We ran r²SCAN on Ag4HfBa (Pmma, No. 51) and found that its volume is 24.4 Å³ per atom.

We ran GGA-PBEsol on Sr5La3Ga2V6O24 (Cm) and found that its density is 6.16 g/cm³, its energy above competing phases is 27 meV/atom and its states at Fermi level is 0.32 per eV per atom.